Compound & Method & Remark & Activation energy in the easiest direction minus the bulk value [eV] & E$_a$,gb(min) − E$_a$,bulk + ΔE$_{seg}$ [eV] \\
\hline
GB diffusion of Ru in the Σ5 (210)[001] symmetric tilt GB of fcc Ir & RPBE & the same calculation in r2SCAN missed its lab check; not relaxed in its magnetic state & -1.62 & -1.64 \\
migration of Ru along a Σ3 [1$\bar{1}$0](111) symmetric tilt grain boundary in fcc-Rh & r2SCAN & this method missed its lab check; not relaxed in its magnetic state & -0.39 & -0.42 \\